learned potential, on a structure that it relaxed and DFT didn't run on Ti3Cd2Al (P4mm), (001) surface, slab: large finished: E_ads(H) from an ML potential on its own relaxed geometry without DFT relaxation = -0.38 eV, E_ads(N) from an ML potential on its own relaxed geometry without DFT relaxation = -1.02 eV, adsorption energy of H relative to that of N from a machine-learned potential, on a structure relaxed with that potential rather than DFT = 0.65 eV
r2SCAN+rVV10 run on CsNi27Ge9Te18 (P-6m2, #187) finished: mass density = 6.17 g/cc, energy above the convex hull of competing phases = 52 meV atom⁻¹, atomisation energy per atom = 4.15 eV/atom, density of states at the Fermi level = 0.50 per eV per atom